Within HSE06 on r2SCAN geometries, a Zn atom (bonded to 4 O; 3.82 Å from the defect) at an O vacancy holding one H (charge +1; as H on metal; the missing O was bonded to 2 Ga and 1 Zn; nearest metals Zn at 1.9 Å, Ga at 2.0 Å, Ga at 2.4 Å, Zn at 3.2 Å and Ga at 3.3 Å) in amorphous GaZnO_x (Ga/Zn = 1/2) (remark: such values missed their lab check; a learned potential made the glass) is found to have a ⁶⁷Zn quadrupolar coupling constant C_Q of 29.8 MHz. A Zn atom (bonded to 4 O at 1.95 to 2.07 Å) in amorphous InZnO_x (In/Zn = 1/5) (pristine, quenched model 5) was studied in r2SCAN meta-GGA (remark: such values missed their lab check; a learned potential made the glass), where its ⁶⁷Zn quadrupolar coupling constant C_Q equals 25.6 MHz and its quadrupolar asymmetry parameter ηQ equals 0.53. Within HSE06 on r2SCAN geometries, a Zn atom (bonded to 3 O; to 4 O without the defect; 1.66 Å from the defect) at an O vacancy with one H 2.6 Å away (charge -1; as H on metal; the missing O was bonded to 2 In and 1 Zn; the metals nearest to the vacant site are Zn at 1.7 Å, In at 1.7 Å, In at 1.9 Å, In at 3.2 Å and Zn at 3.7 Å) in amorphous InZnO_x (In/Zn = 1/2) (remark: such values missed their lab check; a learned potential made the glass; metals trap two of the electrons, and in HSE06 such forms are almost never as stable as charge +1) is found to have a ⁶⁷Zn quadrupolar coupling constant C_Q of -9.5 MHz. A Zn atom (bonded to 4 O; 3.32 Å from the defect) at an O vacancy holding one H (charge +1; as H on metal; the missing O was bonded to 2 Ga and 1 Zn; nearest metals Ga at 1.9 Å, Ga at 2.0 Å, Zn at 2.6 Å, Zn at 3.0 Å and Zn at 3.4 Å) in amorphous GaZnO_x (Ga/Zn = 1/5) was studied in r2SCAN meta-GGA (remark: such values missed their lab check; a learned potential made the glass), where its ⁶⁷Zn quadrupolar coupling constant C_Q equals 25.3 MHz and its quadrupolar asymmetry parameter ηQ equals 0.81.